Within dielectric-dependent r2SCAN hybrid on r2SCAN geometries, Al substituting for Cd at an undissociated screw dislocation in CdTe in #216 (Burgers vector 1/2⟨110⟩, line along ⟨110⟩, core structure: shuffle set, in the middle of a six-membered ring, one defect per 18.5 Å of line) (remark: the same calculation in r2SCAN missed its lab check in Si) is found to have a binding energy to the dislocation (positive if they attract, charge +1) of 0.09 eV.
Within RPBE//rev-vdW-DF2, the reaction Rh(acac)(cod)* → Rh(acac)* + cod* on Rh(111) precovered with 0.6 acac per nm² (1.57 nm² cell, acac: acetylacetonate, cod: 1,5-cyclooctadiene) (remark: DFT didn't follow the whole path; the reactant is unbound in this method, so this means little) is found to have an activation barrier from the adsorbed reactant of 1.80 eV.
A C atom (in C5HF6O2; bonded to 3 F and C; one of 2 alike) of reacted hexafluoroacetylacetone (enol) (split into C5HF6O2 (on In) and H (on O)) on fluorinated (111) surface of cubic bixbyite In2O3 with 3.4 bridging F atoms per nm² (adsorbate coverage of 0.56 per nm²) was studied in PBEsol ΔSCF on r2SCAN+rVV10 geometries (remark: its lab check passed, but had no case like this; other products may be lower), where its core-level C 1s binding energy (from the vacuum level of the adsorbate-free surface, calibrated to one measured line) equals 297.61 eV.
gallium on the silicon site near the interface of SiO2 on polar-face Al0.25Ga0.75N (6.0 Å into the amorphous SiO2 from interface 1, the metal face, (0001), of Al0.25Ga0.75N against SiO2, at a site bonded to 4 O, Fermi level at the VBM of Al0.25Ga0.75N, against α-Ga and Si) was studied in HSE06 hybrid DFT (remark: one site in one model; includes a wider rearrangement of the stack; a hybrid's energy for a metal is a doubtful reference; not checked against measurements), where its formation energy (charge -1) equals 6.40 eV.
Within optB88-vdW//rev-vdW-DF2, the reaction Mo(PhEt)2* → Mo(cyclo[C(CHCH3)CHCHCHCHCH])(PhEt)* + H* on Mo(321) precovered with 0.6 PhEt per nm² (1.67 nm² cell, PhEt: ethylbenzene) (remark: the same calculation in rev-vdW-DF2 missed its lab check on clean surfaces' barriers; it binds differently on the clean surface) is found to have an energy of the transition state less that on the clean surface, both relative to the gas of 0.27 eV.
Within r2SCAN+rVV10, the reaction O2 → O* + O* (dissociative adsorption) on clean Cu(111) (0.88 nm² simulation cell) is found to have a zero-point correction to the activation barrier (from the adsorbed state) of -0.04 eV, a zero-point correction to the transition-state energy (relative to the separated reactants) of 0.00 eV, a zero-point correction to the adsorption energy before reaction of 0.03 eV and a zero-point correction to the reaction energy (from the separated reactants to the product) of 0.05 eV.
Within PBE0-D3(BJ)//ωB97X-D3(BJ), gaseous As(SMe)3 (name: tris(methanethiolato)arsine) (remark: not checked against measurements) is found to have a vertical ionization energy of 8.20 eV, an adiabatic ionization energy of 7.90 eV, an adiabatic electron affinity of 0.45 eV and an anion vertical detachment energy of 1.63 eV.
Within r2SCAN meta-GGA, a C-on-Si antisite neighboring Si-site B in 3C-SiC (most stable geometry for each charge state) (remark: the pair may not be bound; not checked against measurements) is found to have a lowest principal value of the elastic dipole (positive if it expands the crystal) (charge -1, Fermi level at the valence band top) of -22.5 eV, a middle principal value of the elastic dipole (positive if it expands the crystal) (charge -1, Fermi level at the valence band top) of -22.1 eV and a highest principal value of the elastic dipole (positive if it expands the crystal) (charge -1, Fermi level at the valence band top) of -21.9 eV.
Within ωB97M-V/SMD//B3LYP-D4, the transition state in the aqueous cleavage of the Si-Si bond of SiH2(SiH3)-SiH3 (a cluster model of silicon) by water (4 further explicit waters, in pure water, direct path with no adduct; at this point: Si-O forms, Si-Si breaks and 4 H transfers) is found to have a Si-Si Wiberg bond order (bond to the leaving group) of 0.42, an intrinsic atomic orbital charge on the central Si of 0.68 e, an intrinsic atomic orbital charge on the leaving Si of -0.11 e and a Si-O Wiberg bond order (forming bond) of 0.54.
Within r2SCAN+rVV10 on r2SCAN geometries, one impact of a neutral 25 eV Ar atom on hydroxylated monoclinic HfO2(-111), with 2.3 terminal OH and 2.3 bridging OH per nm², after adding 6.1 HF per nm² (polar angle 0°, aim 0.1 Å from highest Hf, trajectory clearing an H at 0.9 Å above the top by 1.56 Å and an H at 0.8 Å above the top by 1.62 Å, T_slab = 0 K) (remark: not checked against measurements; a longer run might end differently; one trajectory, not a mean) is found to have a lasting energy change (of the relaxed slab and whatever left it, at rest, over the untouched slab and the free projectile) of 4.30 eV.
an intermediate formed en route from IrCl3 and SiH2Cl2 to Ir(SiHCl2)Cl2 and HCl in the gas phase (triplet, whose only reacting bonds are the old Ir-Cl and the new Ir-Si) was studied in PW6B95-D3(BJ)//ωB97X-D3(BJ) (remark: not checked against measurements; strong spin-orbit coupling is left out), where its enthalpy at 298 K relative to the separated reactants equals -93.6 kJ/mol.
Within PBEsol + harmonic transition-state theory on rescaled r2SCAN geometries and vibrations, migration of the F interstitial in Ta2C in #164 (along the fastest axis, parallel to the (001) plane, HF and H2 partial pressures of 1 bar each, dilute-solution approximation, compound formation neglected) (remark: not checked against measurements; one saddle of the network is mostly a move of host atoms, with an assumed prefactor) is found to have a log10 of the permeability in atoms/(m s) (100 °C) of -31.3, a log10 of the permeability in atoms/(m s) (400 °C) of -9.6 and a log10 of the permeability in atoms/(m s) (800 °C) of 0.5.
Within r2SCAN meta-GGA, Al-site Co in AlN (net charge +2 e) is found to have an on-site force constant of Co (softest direction) of 24.0 eV/Å², an on-site force constant of Co (intermediate direction) of 26.4 eV/Å² and an on-site force constant of Co (stiffest direction) of 26.4 eV/Å².
Within harmonic transition-state theory on rev-vdW-DF2, Ni(tmeda)Cl2* + AlH2* → Ni(tmeda)Cl* + AlH2Cl* over Al-terminated NiAl(100) (tmeda: tetramethylethylenediamine) (remark: this method missed its lab check on barriers; the barrier may be too low, as DFT didn't follow the whole path; the barrier may be far too high, as the path may not begin at the reactant's lowest pose) is found to have a log10 of the forward rate constant in s⁻¹ (200 °C, per site at unit coverages) of 4.8, a log10 of the forward rate constant in s⁻¹ (300 °C, per site at unit coverages) of 6.4, a log10 of the forward rate constant in s⁻¹ (400 °C, per site at unit coverages) of 7.5 and a log10 of the backward rate constant in s⁻¹ (300 °C, per site at unit coverages) of 5.5.
An ordered monolayer of the carboxylic acid C12H25NO2 (R-COOH → RCOO* + ½ H2, R = 11-aminoundecyl) on clean Ir(111) (2-molecule cell, 4.49 molecules/nm²) was studied in optB88-vdW on rev-vdW-DF2 geometries (remark: not checked against measurements; noisy by about 0.05 eV), where its work function of the uncoated surface equals 5.77 eV.
Within r2SCAN meta-GGA, an In atom (neighbours O at 2.11, 2.14, 2.16, 2.26, 2.27 and 2.35 Å; nearest metal Zn at 3.00 Å; 5.82 Å from the defect) at an O vacancy holding one H (charge 0; as H on metal; the missing O was bonded to 1 Ga and 2 Zn; nearest metals Zn at 1.6 Å, Zn at 1.8 Å, Ga at 2.2 Å, Zn at 3.3 Å and Ga at 3.3 Å) in amorphous InGaZnO4 of low density (5.53 g/cm³) (remark: a learned potential made the glass; this form is never the stable one in HSE06) is found to have a net s spin on the atom (in its PAW sphere) of 0.002 electrons, a net p spin on the atom (in its PAW sphere) of 0.001 electrons and a net d spin on the atom (in its PAW sphere) of 0.001 electrons.